compound	symmetry	case	method	remark	result
RhZn13	C2/m	-	rev-vdW-DF2	not checked against measurements	harmonic formation free energy at 200 °C -0.117 eV/atom; harmonic formation free energy at 300 °C -0.116 eV/atom; harmonic formation free energy at 400 °C -0.115 eV/atom
5-atom Mo cluster on the Rh(111) surface	-	lowest total energy among the structures sampled, no cluster-surface reaction	DFT-PBEsol	the same calculation in r2SCAN+rVV10 missed its lab check	binding energy per atom relative to isolated adatoms (positive = bound) 0.45 eV; ΔE per atom relative to bulk metal 1.00 eV; energy released per atom on forming the adsorbed cluster from free gas-phase atoms (positive if exothermic) 6.12 eV; fragmentation energy, N → 3 + 2 atoms, both fragments adsorbed 1.17 eV
HfO2 on indium-terminated (001) InP	-	model's 6 O atoms bonded to three Hf and one In in the amorphous HfO2 in a stack	PBEsol on HSE06 geometries	atoms' shifts narrowly missed their lab check; one small model of the interface	⟨ΔE_B⟩ of O 1s (initial state, zero at the mean line inside the amorphous HfO2) 0.22 eV; initial-state O 1s XPS shift (minimum, referenced to the average peak position inside the amorphous HfO2 film) -0.18 eV; maximum initial-state O 1s binding energy minus the corresponding average inside the amorphous HfO2 0.44 eV
near-interface oxygen vacancy in a-HfO2/a-SiO2, structural model 2	-	1.2 Å into the amorphous SiO2 from interface 1, total charge 0, reaction: Si-Si + a free H atom → Si• + H-Si, or a bridge of H	DFT-r2SCAN	one path at one site in one model; only H's modes are counted; not checked against measurements	ZPE correction to the forward barrier (H) 0.016 eV; ΔE_ZPE‡ (forward, D) 0.012 eV; ZPE correction to the reverse activation energy (H) -0.189 eV; zero-point energy correction to the reverse barrier for deuterium -0.134 eV; ZPE correction to the reaction energy (H) 0.206 eV; zero-point vibrational energy (ZPVE) correction to the energy of reaction, deuterium case 0.145 eV
amorphous SiO2 surface bearing 4.1 OH groups per nm²	-	tricarbonyl(2,3-dimethylbutadiene)ruthenium adsorbed on a full inhibitor layer of (dimethylamino)trimethylsilane (bound by SiMe3(NMe2) + H* → SiC3H9* + C2H7N; 2.8 per nm²), less one molecule per cell,, 1.45 nm² of surface per supercell	transition-state theory on HSE06-D3(BJ)//r²SCAN+rVV10	not checked against measurements; one patch of a glass that a learned potential made; the slab has a lower form; with estimated vibrations	log10 of the first-order rate constant for molecular desorption in s⁻¹ at 150 °C 11.4; log10 of the first-order rate constant for molecular desorption in s⁻¹ at 250 °C 12.8
N on O's site in amorphous In-Ga oxide (In:Ga = 1:5)	-	at an O site originally bonded to Ga at 1.82 Å, Ga at 1.85 Å, In at 2.13 Å	HISS	a learned potential made the glass; not checked against measurements, and a related check on crystals missed; one site in one model	(−1/+1) CTL below the CBM 1.81 eV; (−1/+1) CTL above the VBM 2.23 eV
gas-phase ion-pair formation e⁻ + TiCl3(OSiMe3) → TiCl2(OSiMe3)⁺ (rearranged) + Cl⁻ + e⁻	-	-	ωB97M-V//ωB97X-D3(BJ)	not checked against measurements	0 K thermochemical limit for the reaction 7.96 eV
oxygen vacancy (V_O) in amorphous gallium zinc oxide with Ga:Zn = 2:1	-	average of 4 sites, O surrounded by 2 Ga + 2 Zn	DFT-HSE06	a learned potential made the glass; not checked against measurements; the RPA puts such levels lower in energy	(0/+2) CTL below the CBM 0.40 eV; energy separation E_C − E_T for the +2/0 transition, each charge state having made any downhill hop 0.23 eV; +2/0 transition level below the conduction band, with both charges kept at one site 0.40 eV
(010) facet of YF3	-	reaction YCl* + F* + HCl(g) → YCl2* + HF(g) at a top Y atom (originally bonded to 8 F), periodic surface cell, 1.66 nm² in area	r²SCAN+rVV10	not checked against measurements	ΔE_rxn for the ligand-uptake step 0.11 eV
Ge(001)-(2×1) with all other surface sites capped by H	-	reaction Cl* + H* → HCl(g) (recombinative desorption) at the two atoms of one dimer (Ge-Cl and Si-H), slab model with a 2.56 nm² lateral cell	rev-vdW-DF2//r²SCAN+rVV10	r2SCAN+rVV10 missed its lab check on barriers; the saddle may be that of another motion	energy barrier 2.01 eV; barrier for the back reaction of the adsorbed products 0.02 eV; overall energy barrier including desorption (largest rise from any state to a later one) 2.09 eV
an O vacancy in amorphous InGaZnO4	-	168-atom sample no. 7	HSE06 (relaxed in HSE06) + transition-state theory with r²SCAN prefactors	a learned potential made the glass; not checked against measurements; corrected for the glass's own relaxation	lg(D / cm² s⁻¹) at 100 °C, Fermi level at E_C, with trapping at charge 0 -20.3; lg(D / cm² s⁻¹) at 200 °C, Fermi level at E_C, with trapping at charge 0 -16.1; lg(D / cm² s⁻¹) at 300 °C, Fermi level at E_C, with trapping at charge 0 -13.4; lg(D / cm² s⁻¹) at 400 °C, Fermi level at E_C, with trapping at charge 0 -11.5
4H-SiC	P63mc	Ag_Si, Wyckoff 2b site, 4-fold coordinated by C, mean neighbour distance 1.89 Å	DD-RSH-CAM	a charge may not be stable	q_max (stable charge states) 2 e
metathesis reaction MoOF4 + SiH2Cl2 → MoOClF3 + SiH2ClF in the gas phase	-	-	ωB97X-D3(BJ)	-	d(Mo-F) for the reacting bond of reactant 1 1.84 angstrom; Mo–F Mayer bond order in the first reactant (reacting bond) 0.90; Hirshfeld charge of Mo in the first reactant 1.13 e; separation between the Si and Cl atoms of the second reactant's reacting bond 2.04 angstrom; Mayer's bond order for the reacting silicon-chlorine bond in the second-listed reactant 1.18; Hirshfeld charge at the Si center of the second reactant 0.35 e
vacuum-separated ZrO2 (010) slab containing 6 cation planes and constructed from the non-centrosymmetric orthorhombic structure (space group Pca2_1)	-	polar axis ∥ c, 1 O removed and 1 NH put in instead at each surface of a 27 Å² cell	r²SCAN+rVV10	not checked against measurements	CN_eff (cation layer 1 from the surface, two-face average) 5.0; CN_eff (cation layer 2 from the surface, two-face average) 6.0; CN_eff (cation layer 3 from the surface, two-face average) 6.8
ZnTe	-	Sb_Zn	r²SCAN+rVV10 with HSE06 band edges	spin-orbit coupling matters here, and is left out; a charge may not be stable	(+1/+2) CTL above the VBM 0.10 eV; (+1/+2) CTL below the CBM 2.23 eV; (−2/−1) CTL above the VBM 2.21 eV; (−2/−1) CTL below the CBM 0.11 eV
Ba-doped monoclinic Hf0.75Zr0.25O2 (P21/c) with Ba on 3.12% of cation sites and charge-compensating vacancies on 1.56% of O sites	-	unstressed, disorder represented by a single Hf23Zr8BaO63 quasirandom cell	DFT-PBEsol	not checked against measurements	average high-frequency dielectric constant ε_∞ 5.03
Ta(NH2)F5 on N-terminated ε-TaN(10-11)	-	-	rev-vdW-DF2	this method missed its lab check; a bond is so stretched that an adsorbate may be little more than its pieces; some starts fell apart, so it may be short-lived	formation energy (reference phases: Ta(s), HF(g), NH3(g), H2(g)) -9.40 eV
β-phase Si3N4(0001) covered by 6.0 OH and 6.0 NH per nm²	-	reaction OH* + aniline → NHPh* + H2O, in-plane cell area 1.50 nm², pressure of the gas 10 Pa	transition-state theory on r²SCAN+rVV10	this method missed its lab check on sticking probabilities; the slab has a lower form	Arrhenius activation energy of the reaction from the adsorbed state at 250 °C 2.55 eV; log10 of the attempt frequency for reaction from the adsorbed state in s⁻¹ at 250 °C 11.7; lg(k/s⁻¹) for the reaction starting from the adsorbed state, 250 °C -12.9; log10(k_rev/s⁻¹) at 250 °C -2.9; log10 of the fraction of impinging molecules that react at 250 °C -23.6
isolated Cu adatom on Cu(100) with in-surface Sb at a concentration of 1/4 ML	-	-	RPBE	not checked against measurements; the adatom is metastable, as it's lower once it enters or rearranges the surface; the added element's arrangement is assumed	adatom migration barrier for hopping in the most favorable direction 0.340 eV; activation barrier for atomic exchange between the adatom and the surface layer 0.166 eV
XeF2 on TiN(111) with surface NH groups at full coverage in the next nitrogen lattice positions	-	coverage 1.08 per nm², reacted: split into Xe (unbound) and 2 × F (on Ti), 2 Xe-F bonds opened	r²SCAN+rVV10	not checked against measurements; an idealized termination	E_ads for reactive adsorption from the gas phase (negative if exothermic) -6.02 eV
dissociation of adsorbed AlF2I into adsorbed AlFI and an adsorbed F atom on Al-terminated γ-TiAl(110)	-	-	RPBE//rev-vdW-DF2	this method puts whole depositions too far uphill	reaction energy for separately adsorbed reactants and products 0.42 eV
interstitial B in the Mo(110) subsurface	-	most stable subsurface site at depths of 2.15 to 4.3 Å, 1.8 B per nm²	rev-vdW-DF2	-	maximum atomic displacement d_max in the host 0.56 angstrom; host strain energy E_strain 1.82 eV
amorphous TiO2 surface bearing 4.1 OH groups per nm²	-	(ethylcyclopentadienyl)(pyrrolyl)ruthenium adsorbed, in-plane cell area 1.46 nm², pressure of the gas 10 Pa	transition-state theory on rev-vdW-DF2//r²SCAN+rVV10	not checked against measurements; one patch of a glass that a learned potential made	log10(θ) at adsorption-desorption equilibrium for the intact molecule, 250 °C, reactions ignored -1.2
hexafluorobutadiene adsorbed on bare Pt(111)	-	coverage 0.94 per nm², intact	r²SCAN+rVV10	-	shortest C_ads–Pt_surf bond distance 2.02 angstrom; largest change in d(C–C) from the free to the adsorbed molecule 0.208 angstrom; largest C-F bond length change upon adsorption 0.048 angstrom
NiAl	Pm-3m	vacancy-mediated migration of Li, at an Al lattice site with a paired Al vacancy, rich limits bounded by the pure elements or by spontaneously forming vacancies, no competing compounds included	RPBE on r²SCAN geometries	the same calculation in r2SCAN missed its lab check; an upper bound; diffusion in real samples may be far faster	diffusion activation energy at the equilibrium vacancy concentration under Ni-rich conditions 2.61 eV; diffusion activation energy at the equilibrium vacancy concentration under Al-rich conditions 3.65 eV
orthorhombic Pca2₁ Hf0.5Zr0.5O2	-	(001) thin film, +3% epitaxial strain, one Hf16Zr16O64 SQS supercell, lowest unconstrained path found for ferroelectric switching of 32 f.u.	r²SCAN+rVV10	not checked against measurements; the path passes a structure below both polar states; its saddle is one of uniform reversal	activation barrier for ferroelectric switching 6.6 meV per formula unit
perovskite SrTiO3:Hf (1 Hf_Ti per 4 f.u.)	-	(001) layer biaxially strained by +1%, P1 space group, pseudocubic a axis no longer than b	DFT-PBEsol	the same calculation in r2SCAN+rVV10 missed its lab check; for one orientation of the dopants; the cell is polar, so this may be a frozen ferroelectric's response; r2SCAN+rVV10 missed a lab check of how strain shifts anatase's soft mode; omits the quantum motion that keeps real SrTiO3 non-polar	soft phonon frequency for polarization along a 155 cm^-1; soft-mode wavenumber along b 48 cm^-1; polar soft-mode frequency ω_SM along c 118 cm^-1; soft-mode dielectric strength normalised to the sum over all polar phonons (E ∥ a) 0.16; soft-mode fraction of the ionic dielectric tensor component ε_ion,bb 0.15; soft-mode fraction of the ionic dielectric constant along c 0.10
SiH2I(a) → SiHI(a) + H(a) on NiSi(111)-Ni/Si	-	-	RPBE//rev-vdW-DF2	-	forward barrier E_a,fwd, referenced to the adsorbed reactant 0.66 eV
gas-phase dissociative electron attachment e⁻ + IrCp(CNMe) → Ir(CNMe)⁻ + Cp	-	CNMe: methyl isocyanide	PBE0-D3(BJ)//ωB97X-D3(BJ)	not checked against measurements; a ground state's spin is unsure	0 K thermochemical limit for the reaction 2.35 eV
M-phase (P21/c) Hf0.5Zr0.5O2 (011) film with 8 layers of metal ions and vacuum on both sides	-	alternating Hf/Zr layers, NH substituted for O at 3 site(s) per 38 Å² cell on each side	r²SCAN+rVV10	not checked against measurements; sensitive to the arrangement of H	interplanar spacing of cation planes 1 and 2, indexed from the surface with the higher vacuum energy level 1.363 angstrom; interplanar spacing of cation planes 2 and 3, indexed from the surface with the higher vacuum energy level 2.176 angstrom; interplanar spacing of cation planes 3 and 4, indexed from the surface with the higher vacuum energy level 1.531 angstrom; interplanar spacing of cation planes 4 and 5, indexed from the surface with the higher vacuum energy level 2.151 angstrom; interplanar spacing of cation planes 5 and 6, indexed from the surface with the higher vacuum energy level 1.533 angstrom; interplanar spacing of cation planes 6 and 7, indexed from the surface with the higher vacuum energy level 2.172 angstrom
LiCaSi2	Pnma	after r2SCAN structural relaxation, unit cell with b < a < c	LAK	-	specific Sharvin conductance, (001) plane 0.185 ×10¹⁵ S/m²; specific Sharvin conductance, (100) plane 0.202 ×10¹⁵ S/m²; specific Sharvin conductance, (010) plane 0.364 ×10¹⁵ S/m²; specific Sharvin conductance, (110) plane 0.355 ×10¹⁵ S/m²; specific Sharvin conductance, (101) plane 0.193 ×10¹⁵ S/m²; specific Sharvin conductance, (011) plane 0.352 ×10¹⁵ S/m²
a regular Si-Si bond near the interface of SiO2 on Si0.5Ge0.5(001) strained to Si	-	1.6 Å into the Si0.5Ge0.5 from interface 1, total charge +1, reaction: Si-H-Si → Si-Si + H on a nearby anion	DFT-r2SCAN	one path at one site in one model; the products have a lower arrangement; not checked against measurements	activation energy for the reverse reaction, E_a,r 0.70 eV; energy of reaction (final minus initial state) 0.74 eV